rhombohedral Sc4InN5 (R-3m, No. 166), -0.5% uniaxial deformation along [11-20] | LDA (remark: doubtful: the gap is so narrow that the bands may be inverted) | electron effective mass: 0.35 m₀
trigonal MgAl2SiO6 (P-3m1, No. 164), (0001)-plane biaxial strain: +3% | r2SCAN | electron effective mass: 0.44 m₀
LaScO3 (P3m1) | WC | electron effective mass: 1.03 m₀
cubic CdZnIn4O8 (F-43m, No. 216) | revPBE | electron effective mass: 0.19 m₀
Cd2ZnTe3 (Cm), -0.5% uniaxial strain along [001] | BLYP+D3 | electron effective mass: 0.06 m₀
monoclinic MgZnSe2 (Cm, No. 8), +2.4% strain along [001], no Poisson relaxation | PBE | electron effective mass: 0.14 m₀
Zn3SiGe2N6 (C2/m) | LDA (remark: doubtful) | electron effective mass: 0.41 m₀
monoclinic In2GaAlO6 (Cm, No. 8), (001)-plane biaxial strain: +2% | LAK | electron effective mass: 0.26 m₀
orthorhombic Cd2Mg2S3Se (Pmm2, No. 25) | MS2 | electron effective mass: 0.22 m₀
rhombohedral AlBN2 (R3m, No. 160), +1% uniaxial deformation along [0001] | LDA | electron effective mass: 0.42 m₀
rhombohedral PbAl2HfO6 (R32, No. 155) | r2SCAN | electron effective mass: 0.93 m₀
Rb4Br3Cl (Im-3m) | PBEsol | electron effective mass: 0.32 m₀